- wurtzite gallium(III) nitride, N-on-Ga antisite, charge -2, spin 1, about C1 symmetry, nucleus: Ga with 4 N at 1.91 to 1.93 Å, 2.69 Å from the atom with the most spin: PBEsol on HSE06 geometries (remark: the state is in doubt; the ground state is unsure) e²qQ/h for ⁶⁹Ga 18.7 MHz, N↑ − N↓ in the atom's Voronoi cell 0.051 electrons